According to transition-state theory on ωB97M-V//r2SCAN+rVV10 (no better than guessing on published processes), the initial uptake of HfCl4 after the inhibitor acetic acid (100 Pa; a full layer wherever it stays) on Si(100)-(2×1), with one H on each dimer atom versus amorphous SiO2 with 4.1 OH per nm² (precursor at 10 Pa) (remark: r2SCAN+rVV10 missed its lab check on sticking probabilities; first steps on ideal surfaces, not a film's selectivity; one patch of a glass that a learned potential made; the limits are for a further step that takes 1 s or no time; the slab has a lower form; this approach missed its lab check on selectivity; uptake on SiO2 may be too low) has a lower limit of log10 of the uptake rate on H-terminated Si over that on SiO2 (150 °C) of -20.3, a lower limit of log10 of the uptake rate on H-terminated Si over that on SiO2 (250 °C) of -17.3, a upper limit of log10 of the uptake rate on H-terminated Si over that on SiO2 (150 °C) of -11.7 and a upper limit of log10 of the uptake rate on H-terminated Si over that on SiO2 (250 °C) of -9.4.